KCo4O8 (P21/c); r²SCAN (remark: the magnetic order is undecided); largest local moment: 0.50 Bohr magnetons; net magnetization: 0.27 T; absolute spin polarisation at the Fermi level: 100 %
BeK4P2 (#166); LAK; computed smallest direct gap: 1.72 eV
MnBi2Se4 (#12); r2SCAN+rVV10; volume per atom: 26.4 Å³/atom
PdCoH2 (#166); r²SCAN; theoretical density: 8.39 g/cm3; signed distance to the hull of all other phases (positive above): 84 meV/atom; cohesion energy: 3.34 eV/atom; DOS at E_F: 0.22 per eV per atom
In2NaRbTe4 (#124); r²SCAN; volume per atom: 34.4 Å³/atom
Bi3Y5 (#193); r²SCAN (remark: the magnetic order is undecided); magnetic moment per atom: 0.16 μ_B/atom
Fe3Th3Sb4 (#220); r²SCAN; magnetic moment per atom: 0.60 μ_B/atom
CuZrTi2S6 (R-3); r²SCAN; volume per atom: 18.7 Å³/atom
Os2KO6 (#225); GGA-PBE; computed bandgap energy: 0.00 eV; vs experimental value: Os2KO6 (phase not stated): band gap 0 eV (a metal, no gap)
FeMnTa (#63); r²SCAN; volume per atom: 13.5 Å³/atom
Mg2MnPBr3 (P-3m1); r2SCAN+rVV10; E_form: -1.30 eV/atom
Be2ZnTe3 (#44); r2SCAN+rVV10; computed smallest direct gap: 2.49 eV
SnTl4Se3S (#2); r2SCAN+rVV10; magnetic moment per atom: 0.00 μ_B/atom
Li2BeSi5N8 (P1); r²SCAN; theoretical density: 3.12 g/cm3; cohesion energy: 5.56 eV/atom
SnTl2Te2 (#8); r2SCAN+rVV10; computed bandgap energy: 0.58 eV
Rh4Mn3Sb3 (#164); r2SCAN+rVV10; largest local moment: 4.01 Bohr magnetons; net magnetization: 0.86 T; absolute spin polarisation at the Fermi level: 51 %; energetic preference for ferromagnetism over the lowest-lying alternative ordering: 40 meV per magnetic atom